First-principles data

non-crystalline TiO₂ with 4.1 surface OH groups per square nanometer, reaction [C5H13O2Si]* + Ru(tmm)(CO)3 → [C5H13O2Si]Ru(tmm)(CO)2* + CO (Ru(tmm)(CO)3 = tricarbonyl(trimethylenemethane)ruthenium) at a full inhibitor layer of trimethoxy(propyl)silane (bound by Si(nPr)(OMe)3 + H* → SiC5H13O2* + CH4O; 2.0 per nm²), less one molecule per cell,, 1.46 nm² surface unit cell, gas-phase pressure of 10 Pa; transition-state theory on rev-vdW-DF2//r2SCAN+rVV10 (remark: not checked against measurements; one patch of a glass that a learned potential made; with estimated vibrations); log10 of the net rate per site in s⁻¹ at 150 °C, ignoring competing reactions -18.3; log10 of the net rate per site in s⁻¹ at 250 °C, ignoring competing reactions -15.0; log10 of the net rate per site in s⁻¹ at 350 °C, ignoring competing reactions -12.8
Heusler Cu₂TiIn, r2SCAN-relaxed structure; HSE06 + Boltzmann transport with a constant mean free path (remark: not checked against measurements); transverse orbital magnetoresistance Δρ/ρ at Bλ = 100 T nm (averaged over three axes) 0.17 %; transverse orbital magnetoresistance Δρ/ρ at Bλ = 1000 T nm (averaged over three axes) 9.9 %; longitudinal orbital MR ratio [ρ(B) − ρ(0)]/ρ(0) at Bℓ = 100 T nm, three-axis mean 0.26 %; longitudinal orbital MR ratio [ρ(B) − ρ(0)]/ρ(0) at Bℓ = 1000 T nm, three-axis mean 14 %
one Al atom adsorbed on 4% biaxially tensile-strained free-standing monolayer h-BN with a single B vacancy, adsorption site, 71-atom periodic sheet; HSE06+rVV10 on r2SCAN+rVV10 geometries; HOMO energy referenced to vacuum at the atom-bearing face -6.66 eV; E_LUMO − E_vac (atom side) -1.17 eV
wurtzite BeO, Cl_O; HSE06 (remark: the host's gap may be too narrow; this method missed its lab check); (+/-) defect level above the top of the valence band 8.28 eV; (+/-) defect level below the bottom of the conduction band 1.28 eV
bare W(110) surface, O atom (bonded to H and C, and to W of the surface) of intact adsorbed EtCOOH, θ = 0.88 nm⁻²; PBEsol ΔSCF on r2SCAN+rVV10 geometries (remark: not checked against measurements); core-level O 1s binding-energy shift (relative to O bonded to H and C in gaseous EtCOOH, after adding the adsorbate-free surface's work function) -1.71 eV
bixbyite In₂O₃, Y_In, C2 site of the In sublattice, no net charge, 1x10^20 defects per cm^3; r2SCAN + T-matrix and Boltzmann transport (remark: this method missed its lab check); mean defect-induced phonon scattering rate at 0.5 THz 0.0035 ns⁻¹; mean defect-induced phonon scattering rate at 1 THz 0.050 ns⁻¹; mean defect-induced phonon scattering rate at 1.5 THz 0.24 ns⁻¹; mean defect-induced phonon scattering rate at 2 THz 0.77 ns⁻¹; mean defect-induced phonon scattering rate at 3 THz 3.4 ns⁻¹; mean defect-induced phonon scattering rate at 4 THz 5.1 ns⁻¹
Nb (Im3̄m), freestanding 0.83-nm-diameter nanowire oriented along the [110] direction, 14 atoms per unit cell; PBEsol + non-self-consistent spin-orbit coupling on rescaled r2SCAN geometries (remark: functionals differ widely on its moments; run without spin, though it may be magnetic); g(EF), electronic density of states per atom at the Fermi level 1.49 states/(eV atom)
free-standing (110) film of 7 cation layers cut from zinc blende (F-43m) GaN, orientation given in the axes of a 4.5 × 4.5 × 4.5 Å cell, both faces clean; PBEsol on r2SCAN+rVV10 geometries (remark: not checked against measurements); surface energy γ (mean of both faces) 1.94 J/m²; formation energy E_f with respect to bulk wurtzite (P63mc) 507.0 meV per cation; energy of the crystal that it was cut from relative to the bulk wurtzite (P63mc) phase 11.9 meV per cation; absolute electrostatic potential energy difference between the vacuum regions on either side of the slab 0.00 eV
gas-phase dissociative ionization e⁻ + Al(Me-amd) → Al + Me-amd⁺ (rearranged) + 2 e⁻, Me-amd: N,N'-dimethylacetamidinato; B2GP-PLYP-D3(BJ)//ωB97X-D3(BJ) (remark: not checked against measurements); thermodynamic energy threshold E_thr at 0 K 12.54 eV
substitutional aluminum at the Hf site in the 180° polarization domain wall lying on (100) in Pca2_1 HfO₂, tetragonal order parameter of equal sign on both sides, polar layers in registry, charge q = -1, defect at (0, 0, 0) referred to the nonpolar parent cell, 51 Å² of wall per defect; r2SCAN on r2SCAN+rVV10 geometries (remark: not checked against measurements; uncorrected for its images' field, which can attract the wall); abs(ΔE) between the two domains 0.011 eV
gas-phase EI fragmentation pathway Ta(OH)₂ + e⁻ → [Ta(OH)]⁺ + OH + 2e⁻; ωB97M-V//ωB97X-D3(BJ) (remark: not checked against measurements; a ground state's spin is unsure); thermodynamic energy threshold E_thr at 0 K 12.81 eV
fluorinated (1̄11) facet of m-HfO₂ (θ_F = 18.3 nm⁻²), surface Hf atom (bonded to 3 O and 4 F, and to S of the adsorbate; 2.1 Å below the adsorbate-free surface's top heavy atom) beside intact adsorbed EtSH, θ = 0.76 nm⁻²; PBEsol ΔSCF on r2SCAN+rVV10 geometries (remark: its lab check passed, but had no case like this; the surface is metastable, as it has a lower form; its calibration, in a metal, may not carry over; a bond of the surface opens; less sure for a transition metal in a compound); Hf 4f7/2 core-electron binding energy (CEBE) from the adsorbate-free substrate's vacuum level on a scale anchored to one measured line 24.11 eV